formula; space group; method; remark; result
Sr₂MnFeO₆; P4/mmm, tetragonal; r2SCAN+rVV10; -; magnetic moment per atom 0.70 Bohr magnetons per atom
HgZnBiBr; P3m1, trigonal; DFT (LDA); -; volume per atom 31.1 A^3/atom
CaPbTi₂O₆; P4/mmm, tetragonal; LAK; -; volume per atom 12.1 A^3/atom
Cd₃SSe₂; P-3m1, trigonal; CHGNet 0.3.0 (machine-learned potential); without LO-TO splitting; maximum zone-center phonon frequency (no LO-TO splitting) 122 cm^-1
WRe; Cmmm; DFT-PBEsol; -; "density of states N(E) averaged over approximately E_F ± 0.2 eV 0.831 states/eV per atom; average electron speed at the Fermi level 6.966 10⁵ m/s"
Si6C4SnGe; P1; DFT-r2SCAN; -; formation energy 0.26 eV atom⁻¹
Co₃PtNi₃; R3m, rhombohedral; DFT-PBE; -; "density of states N(E) averaged over approximately E_F ± 0.2 eV 1.231 states/eV per atom; electron spin polarization in an energy window around E_F -72.82 %; maximum site-projected spin moment 1.757 μ_B"
rhombohedral LaAlO3; R-3c; MACE-MPA-0 (machine-learned potential); -; energy relative to the Pm-3m phase -7.03 meV/atom